First-principles data

crystal & symmetry & system & functional & remark & formation energy at the VBM for charge state -1 [eV] \\
\hline
monoclinic ZrO2 & P21/c & Sm on Zr's site, in the growth that favours it most & r2SCAN with HSE06 band edges & further charges may be stable & 2.98 \\